DFT results

Task: estimate the HSE06 result for polar orthorhombic (Pca21) ZrO2 with Er on 18.8% of the cation sites and compensating vacancies on 4.69% of the O sites (stress-free, one quasi-random Zr26Er6O61 cell) (remark: not checked against measurements; the polar phase is strongly distorted; a more distorted form of the stress-free polar phase is lower).
Answer: direction-averaged optical permittivity 4.47

Q: What does r²SCAN+rVV10 give for HfO2 in the tetragonal P42/nmc structure with Al replacing 6.25% of the cations, charge-balanced by vacancies on 1.56% of the O sites (clamped to the polar phase's (001) plane at -1% biaxial strain, in its own lowest orientation, one quasi-random Hf30Al2O63 cell) (remark: not checked against measurements; the tetragonal cell is distorted, and is tetragonal only on average)?
A: The direction-averaged optical permittivity is 4.63.

Q: What does LDA give for P21/c-phase Hf0.5Zr0.5O2 doped with molybdenum (12.5% of cation sites), charge-balanced by cation vacancies (6.25% of cation sites) (stress-free, one quasi-random Zr14Hf12Mo4O64 cell) (remark: not checked against measurements)?
A: The direction-averaged optical permittivity is 5.50.

Q: What does r2SCAN give for vacancy-compensated P42/nmc ZrO2 with 6.25 cation% Sr and 3.12% of the O sites empty (dopants filling adjacent cation layers in sequence, layer normal along c of the polar phase) (stress-free, Zr30Sr2O62 cell) (remark: not checked against measurements; the tetragonal cell is distorted, and is tetragonal only on average)?
A: The direction-averaged optical permittivity is 4.93.

Task: estimate the LDA result for polar Pca2₁ Hf0.5Zr0.5O2 with anion-site N at 9.38% and charge-compensating O vacancies at 4.69% of the O sites (stress-free, one quasi-random Hf16Zr16O55N6 cell) (remark: not checked against measurements; the polar phase is strongly distorted; a more distorted form of the stress-free polar phase is lower).
Answer: direction-averaged optical permittivity 5.64

Q: What does r2SCAN give for Pca2₁ ZrO2 with 6.25% La on cation sites and 3.12% H on anion sites (stress-free, one quasi-random Zr30La2O62H2 cell) (remark: not checked against measurements)?
A: The direction-averaged optical permittivity is 5.02.

Q: What does r2SCAN give for tetragonal (P42/nmc) ZrO2 with Y on 6.25% of the cation sites and compensating vacancies on 1.56% of the O sites (clamped to the polar phase's (111) plane at 0% biaxial strain, in its own lowest orientation, one quasi-random Zr30Y2O63 cell) (remark: not checked against measurements)?
A: The direction-averaged optical permittivity is 5.00.

Task: estimate the PBEsol result for ZrO2 in the tetragonal P42/nmc structure with Nd replacing 6.25% of the cations, charge-balanced by vacancies on 1.56% of the O sites (stress-free, one quasi-random Zr30Nd2O63 cell) (remark: not checked against measurements; the cell is held, and may deform if free).
Answer: direction-averaged optical permittivity 5.52

Task: estimate the r2SCAN result for Al-doped monoclinic HfO2 (P21/c) with Al on 18.8% of cation sites and charge-compensating vacancies on 4.69% of O sites (stress-free, one quasi-random Hf26Al6O61 cell) (remark: not checked against measurements).
Answer: direction-averaged optical permittivity 4.24

Q: What does r2SCAN give for Sr-doped monoclinic Hf0.75Zr0.25O2 (P21/c) with Sr on 6.25% of cation sites and charge-compensating vacancies on 3.12% of O sites (stress-free, one quasi-random Hf23Zr7Sr2O62 cell) (remark: not checked against measurements)?
A: The direction-averaged optical permittivity is 4.52.

Task: estimate the r²SCAN+rVV10 result for tetragonal (P42/nmc) Hf0.5Zr0.5O2 with Ti on 6.25% of the cation sites (clamped to the polar phase's (111) plane at 0% biaxial strain, in its own lowest orientation, one quasi-random Hf15Zr15Ti2O64 cell) (remark: not checked against measurements; the tetragonal cell is distorted, and is tetragonal only on average).
Answer: direction-averaged optical permittivity 4.97

Q: What does r²SCAN+rVV10 give for tetragonal (P42/nmc) Hf0.5Zr0.5O2 with Sc on 12.5% of the cation sites and compensating vacancies on 3.12% of the O sites (clamped to the polar phase's (111) plane at -2% biaxial strain, in its own lowest orientation, one quasi-random Hf14Zr14Sc4O62 cell) (remark: not checked against measurements)?
A: The direction-averaged optical permittivity is 4.86.

Task: estimate the r²SCAN+rVV10 result for Fe-doped monoclinic HfO2 (P21/c) with Fe on 6.25% of cation sites and charge-compensating vacancies on 1.56% of O sites (stress-free, one quasi-random Hf30Fe2O63 cell) (remark: not checked against measurements).
Answer: direction-averaged optical permittivity 4.67

Q: What does PBEsol give for Hf0.5Zr0.5O2 in the tetragonal P42/nmc structure with Ba replacing 6.25% of the cations, charge-balanced by vacancies on 3.12% of the O sites (clamped to the polar phase's (001) plane at +2% biaxial strain, in its own lowest orientation, one quasi-random Hf15Zr15Ba2O62 cell) (remark: not checked against measurements; the tetragonal cell is distorted, and is tetragonal only on average)?
A: The direction-averaged optical permittivity is 5.19.

Q: What does HSE06 give for Hf0.5Zr0.5O2 in the tetragonal P42/nmc phase with 3.12% germanium and 3.12% titanium substitution on the cation sublattice (stress-free, one quasi-random Hf15Zr15GeTiO64 cell) (remark: not checked against measurements; the tetragonal cell is distorted, and is tetragonal only on average; the cell is held, and may deform if free)?
A: The direction-averaged optical permittivity is 4.58.

Task: estimate the LDA result for Pca2_1 ZrO2:Ce (12.5% of cation sites) with the dopants placed in successive adjacent cation planes perpendicular to the polar phase's c axis (stress-free, Zr28Ce4O64 cell) (remark: not checked against measurements).
Answer: direction-averaged optical permittivity 5.80

Q: What does LDA give for Hf0.5Zr0.5O2 in the tetragonal P42/nmc phase with 6.25% calcium and 6.25% tungsten substitution on the cation sublattice (stress-free, one quasi-random Hf14Zr14Ca2W2O64 cell) (remark: not checked against measurements; the tetragonal cell is distorted, and is tetragonal only on average)?
A: The direction-averaged optical permittivity is 5.40.

Q: What does HSE06 give for monoclinic (P21/c) Hf0.75Zr0.25O2 with Sr on 3.12% of the cation sites and compensating vacancies on 1.56% of the O sites (stress-free, one quasi-random Hf23Zr8SrO63 cell) (remark: not checked against measurements)?
A: The direction-averaged optical permittivity is 4.28.

Q: What does r²SCAN+rVV10 give for monoclinic (P21/c) Hf0.5Zr0.5O2 with Be on 9.38% of the cation sites and compensating vacancies on 4.69% of the O sites (stress-free, one quasi-random Zr15Hf14Be3O61 cell) (remark: not checked against measurements)?
A: The direction-averaged optical permittivity is 4.48.

Task: estimate the LDA result for monoclinic (P21/c) ZrO2 with Gd on 12.5% of the cation sites and Ta on 12.5% of the cation sites (stress-free, one quasi-random Zr24Gd4Ta4O64 cell) (remark: not checked against measurements).
Answer: direction-averaged optical permittivity 5.34

Task: estimate the r²SCAN+rVV10 result for monoclinic (P21/c) ZrO2 with La on 6.25% of the cation sites, Ti on 3.12% of the cation sites and compensating vacancies on 1.56% of the O sites (stress-free, one quasi-random Zr29La2TiO63 cell) (remark: not checked against measurements).
Answer: direction-averaged optical permittivity 4.88

Q: What does LDA give for ZrO2 in the tetragonal P42/nmc structure with Sc replacing 6.25% of the cations, charge-balanced by vacancies on 1.56% of the O sites (clamped to the polar phase's (111) plane at -1% biaxial strain, in its own lowest orientation, one quasi-random Zr30Sc2O63 cell) (remark: not checked against measurements)?
A: The direction-averaged optical permittivity is 5.55.

Q: What does PBEsol give for tetragonal (P42/nmc) HfO2 with Ce on 25% of the cation sites (stress-free, one quasi-random Hf24Ce8O64 cell) (remark: not checked against measurements; the tetragonal cell is distorted, and is tetragonal only on average; the cell is held, and may deform if free)?
A: The direction-averaged optical permittivity is 5.89.

Task: estimate the LDA result for polar orthorhombic (Pca21) ZrO2 with Y on 6.25% of the cation sites and F on 3.12% of the anion sites (stress-free, one quasi-random Zr30Y2O62F2 cell) (remark: not checked against measurements).
Answer: direction-averaged optical permittivity 5.35